DFT results

ωB97M-V//ωB97X-D3(BJ) gives the reaction In(PH₃)(g) → In(g) + PH₃(g) (remark: not checked against measurements) a dissociation energy at 0 K of 0.01 eV.
r²SCAN-D4//ωB97X-D3(BJ) predicts that the removal of one fluorine atom from an isolated CF₃CF₂CH₃ molecule to leave CH₃CFCF₃ (parent molecule: 1,1,1,2,2-pentafluoropropane) (remark: not checked against measurements) has a dissociation energy at 0 K of 4.91 eV.